With rVV10, we obtain for the (101) face of stishovite (O2Si) (P4_2/mnm, tetragonal) (6.8 Å film) (remark: doubtful: it includes the strain energy of another functional's geometry) a surface energy of 2.1 J/m². In the lab, O2Si (phase not stated) shows a mean surface energy of 0.307 J/m² (silica).

With rigid-ion Morse (force field), we obtain for the (110) surface of MgO (Fm-3m) (7.5 Å film) a surface energy of 2.0 J/m². In the lab, MgO (Fm-3m) shows a mean surface energy of 1 J/m² (298 K, in vacuum or inert gas).